{"formula": "adsorbed N₂ on Ir(111) (cyclopentadienyl precoverage 1.9 nm⁻²)", "case": "surface cell area 1.61 nm²", "xc": "RPBE//rev-vdW-DF2", "remark": "the same calculation in rev-vdW-DF2 missed its lab check on clean surfaces; the layer has a lower arrangement that the search missed; the clean surface's cell may differ in width", "coverage-induced change in adsorption energy from the clean surface (positive if weaker) [eV]": 0.20}
{"formula": "BH₃ adsorbed on the (111) surface of rhodium precovered with 1.3 hfac per nm²", "case": "1.57 nm² cell, hfac: hexafluoroacetylacetonate", "xc": "optB88-vdW//rev-vdW-DF2", "remark": "the same calculation in rev-vdW-DF2 missed its lab check on clean surfaces; the clean surface's cell may differ in width", "coverage-induced change in adsorption energy from the clean surface (positive if weaker) [eV]": -0.06}